Formula; Symmetry; System; Method; Remark; Surface energy per unit area [J/m²]
Ag2AuGaF6; C2/m; (010) surface, 8.5 Å film; SevenNet-l3i5 (machine-learned potential); -; 0.2
Ba2CuZn(11-20) surface; R3m; 6.7 Å thick layer; r2SCAN+SOC; doubtful: it includes the strain energy of another functional's geometry; 0.5
CaAu3Sn3(010) surface; P2_1/m; 4.7 Å thick layer; GGA-PBEsol; -; 0.7
TaFe2Pt(100) surface; I-4m2; 5.6 Å thick layer; GGA-PBEsol; -; 3.0
Cd3SSe2(10-10) surface; P6_3mc; 11.0 Å thick layer; HSE; -; 0.3
Ti3VC2N2(010) surface; Cm; 7.4 Å thick layer; GGA-PBEsol; -; 3.3
GaAl2P3(110) surface; Cmc2_1; 7.6 Å thick layer; SevenNet-l3i5 (machine-learned potential); -; 0.8
CsRbBr2F2; I4mm; (100) surface, 8.3 Å film; PET-MAD-S 1.6 (machine-learned potential); -; 0.3